First-principles data

1. tetragonal Au₄MnY (space group P4/mmm, tetragonal): PBEsol wavenumber of the lowest-lying optical phonon at the Brillouin zone centre (negative if imaginary) 53.83 1/cm
2. tetragonal Sc₄PS₄ (space group I4/m, tetragonal): MACE-MPA-0 (machine-learned potential) wavenumber of the lowest-lying optical phonon at the Brillouin zone centre (negative if imaginary) 119.6 1/cm
3. hexagonal GaAgSc (space group P6₃/mmc, hexagonal): PET-MAD-S 1.6 (machine-learned potential) wavenumber of the lowest-lying optical phonon at the Brillouin zone centre (negative if imaginary) -42.33 1/cm
4. trigonal Al₂Mg₂S₃Te₂ (space group P3̄m1, trigonal): PET-MAD-S 1.6+D3(BJ) (machine-learned potential) wavenumber of the lowest-lying optical phonon at the Brillouin zone centre (negative if imaginary) 32.04 1/cm
5. cubic PtCaP (space group P2₁3, cubic): PET-OMat-S (machine-learned potential) wavenumber of the lowest-lying optical phonon at the Brillouin zone centre (negative if imaginary) 60.89 1/cm
6. Ba2SH2 (space group P-3m1): PBEsol wavenumber of the lowest-lying optical phonon at the Brillouin zone centre (negative if imaginary) 71.91 1/cm, mean electronic dielectric constant ε_∞ 4.392, direction-averaged n(0) 2.096, refractive index difference n_e − n_o 0.014
7. rhombohedral AlHf₂N (space group R3̄m, rhombohedral): SevenNet-0 (machine-learned potential) wavenumber of the lowest-lying optical phonon at the Brillouin zone centre (negative if imaginary) 93.97 1/cm
8. tetragonal AgAuZr₂ (space group I4/mmm, tetragonal): PBEsol wavenumber of the lowest-lying optical phonon at the Brillouin zone centre (negative if imaginary) 95.60 1/cm
9. tetragonal NiPdPt₃Fe₅ (space group P4mm, tetragonal): PBEsol wavenumber of the lowest-lying optical phonon at the Brillouin zone centre (negative if imaginary) 48.27 1/cm
10. tetragonal Cu₂V (space group I4/mmm, tetragonal): PBEsol wavenumber of the lowest-lying optical phonon at the Brillouin zone centre (negative if imaginary) 160.0 1/cm
11. monoclinic Pt₃Co₇ (space group C2/m, monoclinic): PBEsol wavenumber of the lowest-lying optical phonon at the Brillouin zone centre (negative if imaginary) 94.16 1/cm
12. monoclinic InAgMg₂S₄ (space group Cm, monoclinic): PET-OMat-S (machine-learned potential) wavenumber of the lowest-lying optical phonon at the Brillouin zone centre (negative if imaginary) 33.18 1/cm
13. La2LuScO6 (space group P3m1): PBEsol wavenumber of the lowest-lying optical phonon at the Brillouin zone centre (negative if imaginary) 63.47 1/cm
14. Hf2N2Se (space group Immm): PBEsol wavenumber of the lowest-lying optical phonon at the Brillouin zone centre (negative if imaginary) 47.17 1/cm
15. hexagonal Al₃PtMg₃Ge₂ (space group P6̄2m, hexagonal): PBEsol wavenumber of the lowest-lying optical phonon at the Brillouin zone centre (negative if imaginary) 104.2 1/cm
16. tetragonal NiPtTa₄ (space group P4/mcc, tetragonal): PBEsol wavenumber of the lowest-lying optical phonon at the Brillouin zone centre (negative if imaginary) 83.50 1/cm
17. monoclinic Sn₂GeSi (space group P2₁/m, monoclinic): PBEsol wavenumber of the lowest-lying optical phonon at the Brillouin zone centre (negative if imaginary) 41.77 1/cm
18. MgCd3SeTe3 (space group P3m1): PBEsol wavenumber of the lowest-lying optical phonon at the Brillouin zone centre (negative if imaginary) 23.92 1/cm
19. rhombohedral RhPdSe₃ (space group R3̄, rhombohedral): PET-OMAD-S (machine-learned potential) wavenumber of the lowest-lying optical phonon at the Brillouin zone centre (negative if imaginary) 98.65 1/cm
20. tetragonal Zn₂Cd₃S₃Te₂ (space group I4̄m2, tetragonal): PET-OMat-S+D3(BJ) (machine-learned potential) wavenumber of the lowest-lying optical phonon at the Brillouin zone centre (negative if imaginary) 31.28 1/cm
21. monoclinic AgPdF₄ (space group C2/m, monoclinic): PBEsol wavenumber of the lowest-lying optical phonon at the Brillouin zone centre (negative if imaginary) 42.35 1/cm
22. Hf2Pt2S3Se5 (space group Cm): rVV10 wavenumber of the lowest-lying optical phonon at the Brillouin zone centre (negative if imaginary) 54.10 1/cm
23. tetragonal AgNiTi (space group I4mm, tetragonal): MACE-MPA-0 (machine-learned potential) wavenumber of the lowest-lying optical phonon at the Brillouin zone centre (negative if imaginary) 135.1 1/cm
24. PtPd8 (space group I4/mmm): PET-OMAD-S (machine-learned potential) wavenumber of the lowest-lying optical phonon at the Brillouin zone centre (negative if imaginary) 116.2 1/cm